Calculated properties

[GGA-PBEsol] TiN(111) surface with a complete O layer in place of the next N layer and H on a third of the O atoms, band of the symmetric Ti-O stretch of OH bonded to three Ti (mixed with the Ti-O stretch of O bonded to three Ti; the higher in wavenumber of 2 such; 3 modes per cell), 0.9 nm² cell (remark: not checked against measurements; an idealized termination): out-of-plane IR intensity per cell = 0.0 km/mol
[r2SCAN+rVV10 with HSE06 band edges] Ge4Se3S in P-1, Ag on Ge's site, an ordered alloy, on the 2i site with 1 S + 2 Se neighbours at a mean 2.53 Å, with the pure elements as reservoirs (remark: not checked against measurements): formation energy with the Fermi level at midgap = 0.27 eV, energetically most favorable charge state, Fermi level halfway between VBM and CBM = -1 e
[rev-vdW-DF2//r2SCAN+rVV10] initially clean Ru(0001) after adsorption of 11.9 I atoms per nm², removal of one surface atom as RuI3(g), 0.76 nm² cell (remark: not checked against measurements; a rebuilt layer, which a real surface needn't reach; an upper bound): removal energy at the easiest site found, with any ligands taken from the surface = 2.18 eV
[optB88-vdW//rev-vdW-DF2] WOCl4* → WCl4* + O* on Si-terminated tetragonal WSi2(112) with 12.1 O/nm² preadsorbed, 1.24 nm² cell (remark: the same calculation in rev-vdW-DF2 missed its lab check on clean surfaces' barriers; the barrier may be far too high, as the path may not begin at the reactant's lowest pose; the surface itself rearranges; the layer rearranges into a higher form than its reference, and a lower one may exist; may include a further rebuilding of the surface): ETS relative to the gas-phase reactant = 0.67 eV